Calculated properties

* orthorhombic CoPd<sub>4</sub>Au (No. 47): r²SCAN mean Bader charge (Co) 0.56 e, mean Bader charge (Pd) -0.11 e, mean Bader charge (Au) -0.13 e
* orthorhombic ScNiZn (No. 62): r²SCAN interband ε2 (0.5 eV) 78, interband ε2 (0.75 eV) 64, interband ε2 (1 eV) 43, interband ε2 (1.25 eV) 31, interband ε2 (1.5 eV) 23, interband ε2 (2 eV) 21
* orthorhombic Li<sub>2</sub>PaSe<sub>3</sub> (No. 71): r²SCAN electron mass (along a) 2.2 m_e, electron mass (along c) 3.0 m_e, electron mass (along b) 11 m_e
* hexagonal Y<sub>3</sub>Mg<sub>3</sub>Pt<sub>2</sub>Ga (No. 189): r²SCAN calculated band gap 0.00 eV
* tetragonal CePm<sub>2</sub>PN<sub>5</sub> (No. 140): r²SCAN electron mass (in the ab plane) 26 m_e, electron mass (along c) 48 m_e
* orthorhombic ZrVB<sub>2</sub> (No. 38): r²SCAN (remark: metallic, and in good metals electrons carry most of the heat) bulk over shear modulus 1.26, longitudinal sound speed 8.29 km/s, transverse sound speed 5.15 km/s, mean sound speed 5.67 km/s, Debye temperature 751 K, minimum lattice thermal conductivity 2.0 W/(m K)
* monoclinic K<sub>2</sub>YSbTe<sub>4</sub> (No. 10): r²SCAN+rVV10 shifted to the HSE06 gap refractive index at 589 nm (nearly perpendicular to the ab plane) 3.17, refractive index at 589 nm (at 3° from a) 4.28, refractive index at 589 nm (along b) 4.34
* monoclinic MgFeCo<sub>2</sub>C (No. 12): r²SCAN energy of formation 0.07 eV/atom